First-principles data

Compound & Space group & System & Theory & Remark & Mean phonon-defect scattering rate from the force-constant change alone (2 THz) [ns⁻¹] & Mean phonon-defect scattering rate from the force-constant change alone (3 THz) [ns⁻¹] & Mean phonon-defect scattering rate from the force-constant change alone (4 THz) [ns⁻¹] & Mean phonon-defect scattering rate from the force-constant change alone (6 THz) [ns⁻¹] & Mean phonon-defect scattering rate from the force-constant change alone (8 THz) [ns⁻¹] & Mean phonon-defect scattering rate from the force-constant change alone (12 THz) [ns⁻¹] \\
\hline
β-Si3N4 & P63/m & Ti on Si's site, neutral, 1e20 defects/cm³ & PBEsol (partly with r2SCAN force constants) + T-matrix and Boltzmann transport & the same calculation in r2SCAN missed its lab check; this method makes the pure crystal's conductivity far too high & 0.70 & 6.2 & 11 & 78 & 86 & 58 \\